First-principles data

Mg2PbGeAs4 (space group #82); MACE-MPA-0 (machine-learned potential); bulk elastic modulus 47 GPa
V3Mn (space group P4/mmm); hybrid DFT (HSE06); E_form 0.20 eV atom⁻¹
Zn6SSe4Te (space group P3m1); PET-MAD-S 1.6 (machine-learned potential); lowest optical-branch frequency at the BZ center (negative for an imaginary mode) 32.41 cm-1; average κ_L at room temperature 11.53 W/(m·K); phonon thermal conductivity perpendicular to the c-axis at room temperature 12.48 W/(m·K); c-axis phonon thermal conductivity κ_ph at room temperature 9.623 W/(m·K); average lattice thermal conductivity of the isotopically pure crystal at room temperature 12.01 W/(m·K)
Ti2PdAg (space group #123); RPA@r2SCAN; E_form -0.20 eV atom⁻¹
stannite-type Cu2CdGeTe4; DFT (LDA); lowest optical-branch frequency at the BZ center (negative for an imaginary mode) 44.69 cm-1
NbVB8 (space group #12); AM05; density of states within about 0.4 eV of the Fermi energy 0.310 states/eV per atom
NbW2Mo (space group #225); DFT (PBEsol); Debye temperature from elastic wave velocities 386.2 K
Co3IrSb4Te4 (space group #146); DFT (PBEsol); E_form -0.29 eV atom⁻¹
CuInSiSe4 (space group #82), lattice fixed to that of CuGaSiSe4; DFT (r2SCAN); theoretical band-gap energy 1.63 eV
I2Br (space group C2); HSE06+D3(BJ); theoretical band-gap energy 1.99 eV
Sr2HfZrO6 (space group I4/m); r2SCAN+D3(BJ)-ATM (remark: doubtful); hole effective mass (harmonic mean over directions) 2.531 m_e
ScRhAu2 (space group P4/mmm); DFT (r2SCAN) (remark: without LO-TO splitting); highest phonon wavenumber at q = 0 (without LO–TO splitting) 223 cm-1
ordered TaSi0.5Ge0.5 (space group #38); DFT (PBEsol); longitudinal wave velocity of the polycrystalline aggregate 4.698 km s⁻¹; polycrystalline transverse sound velocity 2.241 km s⁻¹; Debye temperature from elastic wave velocities 300.0 K
tetragonal silver indium sulfide, (001) biaxial strain, ε = -3%; B3PW91; theoretical E_g (direct) 1.794 eV [measured: unstrained AgInS2 (chalcopyrite, I-42d): band gap = 1.9 eV]
Ni3PdIn4 (space group #229); PET-OMAD-S (machine-learned potential); G_VRH 36.92 GPa; Hill Young's modulus E_H 101.0 GPa; maximum zone-centre vibrational frequency of the computational cell 209.2 cm-1; mixing enthalpy with respect to Pm-3m PdIn and Pm-3m NiIn 20.61 meV atom⁻¹; Poisson's ratio ν_H in the Hill approximation 0.367; longitudinal wave velocity of the polycrystalline aggregate 4.223 km s⁻¹
cubic perovskite BaMoO3 (space group Pm-3m), -0.5% uniaxial strain along [001]; WC; average volume per atom 12.9 Å³/atom